Calculated properties

PBEsol predicts that monoclinic ScInSi2O7 in C2, no. 5 has a directionally averaged hole effective mass (harmonic mean) of 2.244 mₑ, a G_H of 66.96 GPa and a Hill Young's modulus E_H of 176.8 GPa.
r²SCAN gives tetragonal BaCaMo2O8 (barium calcium molybdenum oxide) in I-4, no. 82 (remark: doubtful) a directionally averaged hole effective mass (harmonic mean) of 2.485 mₑ.
SCAN gives triclinic Zn6Ga2AlBN8 in P1, no. 1 a directionally averaged hole effective mass (harmonic mean) of 1.078 mₑ.
PBE gives monoclinic Al2TaNbO8 (aluminum tantalum niobium oxide) in P2, no. 3 (remark: doubtful) a directionally averaged hole effective mass (harmonic mean) of 1.652 mₑ.
r²SCAN predicts that tetragonal Pb4SnSe5 (lead tin selenide) in I4/mmm, no. 139 has a directionally averaged hole effective mass (harmonic mean) of 0.143 mₑ.
r²SCAN predicts that tetragonal CsPbBr2Cl in P4/mmm, no. 123 has a directionally averaged hole effective mass (harmonic mean) of 0.189 mₑ.
PBE gives tetragonal Ba4ZrTiSn2O12 in I4/mmm, no. 139 (remark: doubtful) a directionally averaged hole effective mass (harmonic mean) of 1.218 mₑ.
PBE predicts that trigonal ordered Sn0.5Si4.5C in P3, no. 143 has a directionally averaged hole effective mass (harmonic mean) of 0.328 mₑ and an enthalpy of mixing ΔH_mix from the P3 end members SnSi3 and CSi3 of -23.32 meV atom⁻¹.
WC predicts that thenardite (Na2SO4) in Fddd (remark: doubtful) has a directionally averaged hole effective mass (harmonic mean) of 4.770 mₑ.
PBEsol predicts that Na4MgCdCl8 in P2/m has a directionally averaged hole effective mass (harmonic mean) of 1.528 mₑ, a G_H of 12.48 GPa, a Hill Young's modulus E_H of 32.66 GPa, a largest normal-mode wavenumber at the simulation cell's Brillouin-zone center of 334.5 cm⁻¹, an enthalpy of mixing ΔH_mix from the Pbam end members Na2CdCl4 and Na2MgCl4 of 1.195 meV atom⁻¹ and a ν_H of 0.309.
r²SCAN+SOC predicts that SnGe2Si7 in P1 has a directionally averaged hole effective mass (harmonic mean) of 0.192 mₑ.
r²SCAN+D3(BJ) gives Ga2TeSe in P63mc a directionally averaged hole effective mass (harmonic mean) of 0.268 mₑ.
PBE gives Sc3In2N5 in C2/m (remark: doubtful) a directionally averaged hole effective mass (harmonic mean) of 0.784 mₑ.
PBEsol predicts that MgCdZn6O8 in Cm has a directionally averaged hole effective mass (harmonic mean) of 0.538 mₑ and an enthalpy of mixing ΔH_mix from the Pm end members CdZn3O4 and MgZn3O4 of 2.618 meV atom⁻¹.
PBE+D3(BJ) predicts that Tl2O in R-3m has a directionally averaged hole effective mass (harmonic mean) of 0.146 mₑ.
SCAN predicts that Rh2O3(II)-type In2O3 (remark: doubtful) has a directionally averaged hole effective mass (harmonic mean) of 2.040 mₑ.